First-principles data

Compound; Symmetry; Theory; Remark; Energy of formation [eV/atom]
NbBiSn2O6; No. 146; r²SCAN+rVV10; -; -1.81
ordered Sr0.75Ca1.25NF; No. 8; HSE06; -; -1.98
BaB2GeO6; No. 148; PBEsol; -; -2.44
RhLaLiSb; No. 216; LDA; -; -0.81
Y2Co3Ge; R-3m; WC; doubtful: it includes the strain energy of another functional's geometry; -0.37
KAgTe; P4/nmm; r2SCAN; -; -0.74
Mg4RbP2As; No. 123; PBEsol; -; -0.63
Ru5Ni; P-6m2; PBEsol; -; 0.05
AuSrBaP; No. 216; HSE06; -; -0.92
Tl2AsBi; No. 122; TPSS; doubtful: it includes the strain energy of another functional's geometry; 0.23
Ir2NbTi3; No. 65; r2SCAN; -; -0.75
lithium thioantimonate; No. 121; r²SCAN+D3(BJ); -; -1.06